formula, symmetry, theory, average volume per atom [Å³ per atom]
ZrZn3, P63/mmc, MACE-MPA-0 (machine-learned potential), 16.6
B₆P, R3̄m, DFT-PBEsol, 8.7
ZrGeSb, P4/nmm, MACE-MPA-0 (machine-learned potential), 20.9
Li₂NbBiO₆, R3̄, DFT-PBEsol, 11.2